Simulation summary

rev-vdW-DF2 gives the band of the torsion of CH3 bonded to N (mixed with the skeletal bend at Hf bonded to three N and two O; skeletal bend at N bonded to two C and Hf; one mode per cell) at the reacting site after the step O-H* + HfCp(NMe2)3 → O-Hf(NMe2)3* + CpH on OH-terminated α-cristobalite SiO2(101) with 4.9 single Si-OH groups per nm² (computational cell 1.6 nm² in area) (remark: not checked against measurements; the product may have lower forms; less sure, as it couples to atoms that were held) a surface-normal component of the infrared intensity per cell of 3.5 km/mol.
PW6B95-D3(BJ)//ωB97X-D3(BJ) predicts that the gas-phase oxidative addition of Si2H6 to the iridium complex Ir(hfac)(CO), yielding Ir(SiH3)2(hfac)(CO) (hfac: hexafluoroacetylacetonate) (remark: the same calculation in ωB97M-V missed its lab check on transition metals' reaction enthalpies) has a reaction enthalpy ΔH_r (298 K) of -283.8 kJ/mol.
LDA + Landauer transport gives Co substituting for Ru at the Σ7 (321)[-111] symmetric tilt grain boundary in CsCl-type RuAl (1.0 solute atoms per nm²) (remark: the same calculation in r2SCAN missed its lab check on pure metals' clean boundaries; what a magnetic solute adds depends strongly on the functional; the functionals differ on the solute's moment; may not be converged; its magnetic state is unsure) a spin-up specific resistance of 1.91 fΩ m² and an AR_↓ of 1.91 fΩ m².
r2SCAN meta-GGA predicts that cubic elemental rhodium (Rh) (Fm-3m) (under (110)[1-10] shear, all other stress components relaxed) (remark: run without spin, though a magnetic state lies lower at the highest stress; past the first instability in r2SCAN) has a shortest Rh–Rh bond length at peak stress among bonds present in the unstrained crystal of 2.59 Å and a length of the longest original Rh–Rh bond at the stress maximum of 2.88 Å.